Computed values

DFT-r2SCAN gives MgRhSr (P4/nmm, No. 129) a formation energy of -0.31 eV/atom.

DFT-r2SCAN gives Cd4Ge5HLiO15 (P-1, No. 2) a formation energy of -1.68 eV/atom.

DFT-r2SCAN predicts that BaIn4 (P-1, No. 2) has a formation energy of -0.47 eV/atom.

DFT-r2SCAN predicts that AuP3 (Pmmn) has a formation energy of -0.01 eV/atom.

r2SCAN+rVV10 predicts that Al2Sb4Sr3 (C2/c, No. 15) has a formation energy of -0.89 eV/atom.

DFT-r2SCAN gives BiHfTi4 (C2/m, No. 12) a formation energy of -0.12 eV/atom.

DFT-r2SCAN predicts that Ga4PdSr (Pmma, No. 51) has a formation energy of -0.47 eV/atom.

DFT-r2SCAN predicts that Al6HfLi (P4/mmm, No. 123) has a formation energy of -0.25 eV/atom.

DFT-r2SCAN predicts that Ga3Ge4NiSr2 (P-4m2, No. 115) has a formation energy of -0.35 eV/atom.

DFT-r2SCAN predicts that Y4Ni4Al (C2/m) has a formation energy of -0.44 eV/atom.

DFT-r2SCAN predicts that Ag5Ga (C2/m, No. 12) has a formation energy of 0.00 eV/atom.

DFT-r2SCAN gives EuInPt (Pnma, No. 62) a formation energy of -0.96 eV/atom.

DFT-r2SCAN predicts that As2NaO8Ta (C2/m, No. 12) has a formation energy of -1.94 eV/atom.

r2SCAN+rVV10 gives Cd4STe3 (Pmn21, No. 31) a formation energy of -0.57 eV/atom.

DFT-r2SCAN predicts that N5O3Sc8 (R-3m, No. 166) has a formation energy of -2.65 eV/atom.

DFT-r2SCAN gives NbSiTi (Pnma, No. 62) a formation energy of -0.64 eV/atom.